## (101) surface of α-cristobalite SiO₂ with a single-silanol density of 4.9 nm⁻², etch step (*O)Si(OH)3 + HCOOH(g) → *OH + Si(OCHO)(OH)3(g) (HCOOH breaking the last Si-O back bond; once the site has reacted with 2 H2O), 1.63 nm² surface cell
rev-vdW-DF2//r2SCAN+rVV10 results
remark: r2SCAN+rVV10 missed its lab check on barriers
activation barrier (from the adsorbed state): 1.78 eV
transition-state energy (relative to the separated reactants): 0.95 eV
reverse barrier (from the adsorbed products): 1.26 eV
overall barrier (largest rise from any state to a later one, desorption included): 1.78 eV